Calculated properties

We ran transition-state theory on optB88-vdW//r2SCAN+rVV10 on MoCl5 adsorbed on a full inhibitor layer of 1-hexyne (bound by BuCCH → C6H9* + ½ H2; 5.4 per nm²) on clean (110) surface of tungsten (surface cell area 1.48 nm², p = 10 Pa) (remark: not checked against measurements; the adsorbed precursor is ionized, so this holds only at about one per cell; with estimated vibrations) and found that its log10 θeq of the intact molecule at 400 °C, neglecting reactions is -4.8.
We ran HSE06 on Mg on Si's site next to interstitial H in 4H-SiC (P63mc) (4H polytype, charge 0, spin 1/2, on the quasi-cubic site of Si, about C1 symmetry, nucleus: Si with 4 C at 1.85 to 1.89 Å, 1.85 Å from the atom with the most spin, the higher in isotropic coupling's size of 2 such) and found that its Voronoi spin population of the atom is 0.004 electrons, its atomic s spin population ρs (PAW sphere) is -0.003 electrons, its p-projected spin magnetization within the atom's PAW sphere is -0.004 electrons and its integrated d spin density inside the atomic PAW sphere is 0.010 electrons.
When a Zn atom (bonded to 4 O at 1.94 to 2.14 Å) in underdense amorphous InGaZnO4 of density 5.24 g/cm³ (defect-free, melt-quenched sample 8) is calculated with r2SCAN (remark: such values missed their lab check; a learned potential made the glass), the ⁶⁷Zn quadrupole coupling constant (C_Q) is 29.4 MHz and the EFG tensor asymmetry is 0.53.
When the Σ3 (110) twist grain boundary in fluorite NiSi2 is calculated with r2SCAN + Landauer transport (remark: this method missed its lab check on pure metals' clean boundaries), the resistance–area product (RA) is 2.63 fΩ m², the average reflection probability R is 58.7 % and the conductance per area from the Landauer formula is 0.2228 ×10¹⁵ S/m².
We ran r2SCAN on an O atom (bonded to 3 In and 1 Ga at 1.87 to 2.32 Å) in a-InGaZnO (In:Ga:Zn = 3:1:1) (defect-free, melt-quenched sample 2) (remark: such values missed their lab check; a learned potential made the glass) and found that its ¹⁷O quadrupolar coupling constant C_Q is 2.71 MHz and its EFG tensor asymmetry is 0.40.
We ran r2SCAN+rVV10 on (2,4-dimethylpentadienyl)(ethylcyclopentadienyl)ruthenium adsorbed on a full inhibitor layer of trimethoxy(propyl)silane (bound by Si(nPr)(OMe)3 → SiC6H15O3* + ½ H2; 1.9 per nm²) on clean (0001) surface of ruthenium (slab cell with a surface area of 1.57 nm²) (remark: not checked against measurements) and found that its molecular ΔE_ads (negative for binding) is -0.76 eV.
When the reaction O-H* + RuCpEt(CO)2 → O-Ru(C5H5)(CO)2* + C2H6 (RuCpEt(CO)2 = dicarbonyl(cyclopentadienyl)(ethyl)ruthenium) on amorphous WO3 with 4.1 × 10¹⁴ OH/cm² (model of W native oxide) (surface cell area 1.46 nm², p = 10 Pa) is calculated with transition-state theory on rev-vdW-DF2//r2SCAN+rVV10 (remark: this method missed its lab check on sticking probabilities; a lower path may exist; one patch of a glass that a learned potential made), the log10 of the net turnover frequency in s⁻¹ at 150 °C, neglecting competing reactions is -1.2, the log10 of the net turnover frequency in s⁻¹ at 250 °C, neglecting competing reactions is -1.2, the log10 of the net turnover frequency in s⁻¹ at 350 °C, neglecting competing reactions is -1.1 and the log10 of the net turnover frequency in s⁻¹ at 450 °C, neglecting competing reactions is -1.1.
When SiCH3 adsorbed on Co/Si-terminated CoSi2(110) is calculated with r2SCAN+rVV10//rev-vdW-DF2 (remark: the same calculation in rev-vdW-DF2 missed its lab check), the formation energy referenced to gas-phase CH4, SiH4 and H2 is -0.91 eV.
We ran HSE06 ΔSCF on r2SCAN+rVV10 geometries on an N atom (in C8H14HfNO; bonded to 2 C and Hf) of the adsorbed product of the step O-Hf(C5H5)(NMe2)2* + MeOH → O-Hf(C5H5)(NMe2)(OMe)* + HNMe2 (earlier: HfCp(NMe2)3 binds at O-H and loses NMe2 as HNMe2) on α-cristobalite SiO2(101) with 4.9 single silanols per nm² (coverage 0.61 per nm²) (remark: its lab check passed, but had no case like this; the product may have lower forms) and found that its binding energy Eb of the nitrogen 1s level with respect to the vacuum level of the surface without adsorbates (calibrated to one measured line) is 403.22 eV.
We ran scalar-relativistic r2SCAN on an isolated pair of neutral N and Zr atoms (lowest electronic state found, relative to the separate atoms) (remark: not checked against measurements) and found that its interaction energy at a separation of 0.15 Å is 9283.0 eV, its interaction energy at a separation of 0.2 Å is 5435.1 eV, its interaction energy at a separation of 0.25 Å is 3497.4 eV, its interaction energy at a separation of 0.3 Å is 2312.8 eV, its interaction energy at a separation of 0.35 Å is 1576.6 eV and its interaction energy at a separation of 0.4 Å is 1108.7 eV.
When H loss from adsorbed MoO(NH3) to give MoO(NH2)* and H* on β-Mo2N(001) with Mo/N termination is calculated with r2SCAN+rVV10//rev-vdW-DF2 (remark: this method puts whole depositions too far uphill), the reaction energy E_rxn, non-interacting separate adsorbates is -1.32 eV.
When an O atom (bonded to 1 Ga and 2 Zn; 3.02 Å from the defect) at interstitial H (charge -1; as H on metal; nearest metals Ga at 1.5 Å, Zn at 2.2 Å, Zn at 2.3 Å, Zn at 2.9 Å and Zn at 3.4 Å) in Ga-Zn-O in the amorphous phase (Ga:Zn at. ratio 1:2) is calculated with r2SCAN (remark: not checked against measurements; a learned potential made the glass; usually not the lowest form at this charge; without the cell's charged background, about 0.2 eV higher per unit of positive charge; with the core hole its sign may differ), the O 1s binding energy shift in the initial-state approximation, relative to the O mean in the pristine film is -0.46 eV and the initial-state ΔBE(O 1s) vs. the same atom without the defect is -0.02 eV.
When a suspended (110)-oriented film, 1.78 nm in thickness, of molybdenum (Mo) (Im-3m, No. 229) (8-atomic-layer slab, ordered H adsorption on the top side at a coverage of 7.1 × 10¹⁴ atoms/cm²) is calculated with RPBE on rescaled r2SCAN geometries (remark: this method missed its lab check on elements' work functions), the mean work function φ (upper and lower surfaces) is 4.40 eV.
We ran HSE06 on a P substitutional on Al in corundum (alumina) (net magnetization 0 μB (q = -2), 1 μB (q = -3)) (remark: one charge is never the lowest (negative U); from an extrapolated curve; such barriers missed their lab check, and real ones can be far lower) and found that its Marcus barrier for electron capture in charge state -2 is 0.22 eV.
We ran rev-vdW-DF2 on the band of the Si-H stretch of SiH bonded to three Si (2 modes per cell) at the reacting site before the step Si2H5* → SiH* + SiH4(g) (at two bonded surface atoms (Si-Si2H5 and Si-H)) on otherwise H-terminated Si(110) (A_cell = 1.3 nm²) (remark: not checked against measurements) and found that its IR intensity per cell with the field normal to the surface is 12 km/mol.
When CF2 adsorbed on fluorinated monoclinic HfO2(001), with 7.6 bridging F per nm² (coverage 0.95 per nm², reacted: split into CF (on Hf and O) and F (on Hf), 1 C-F bond opened) is calculated with RPBE-D3//r2SCAN+rVV10 (remark: not checked against measurements; one of several forms of this termination; the surface is metastable, as it has a lower form; other products may be lower), the reactive adsorption energy from the gas (negative if exothermic) is -2.23 eV.